According to r2SCAN, the point defect Si_{C} in KC (I4_1/acd) (1 in 16) has a substitutional energy of 1.68 eV.

At the r2SCAN level, the point defect Fe_{Pd} (next to 8 Mg, 1 Ni and 5 Pd) in NiPd4Mg5 (P4/mmm) (1 in 16) shows a substitutional energy of 2.51 eV.

At the r2SCAN level, TiSe (11-20) (P-6m2) (6.7 Å film) shows an electron affinity (EA) of 3.83 eV.

At the HSE06 level, the neutral point defect Va_{Al} (site 3 of 4) in Al8Hf3Sc (P3m1) (36-atom cell) shows a density of states within about 0.4 eV of the Fermi energy of 0.419 states/eV per atom.